Simulation summary

Compound; Symmetry; Case; Method; Remark; Result
K4ZnSb2; R-3m; +2% biaxial strain in the (10-10) plane; DFT-r2SCAN; -; calculated direct band gap 1.228 eV
TaBiV2O10; No. 38; -; DFT-r2SCAN; -; "crystallographic density Dx 4.898 g/cm³; mean nearest-neighbour (NN) spacing 1.789 angstrom; lattice parameter a 6.960 angstrom; unit-cell parameter b 6.954 angstrom; cell parameter along the c axis 9.131 angstrom; average of the 5 shortest interatomic distances from the Bi site 2.052 angstrom"
Sb2Te5; No. 43; -; DFT-r2SCAN; without LO-TO splitting; highest optical phonon frequency at Γ 187 1/cm
W2Ru5Cu; No. 38; -; DFT-r2SCAN; -; ρ(300 K) 31.1 micro-ohm cm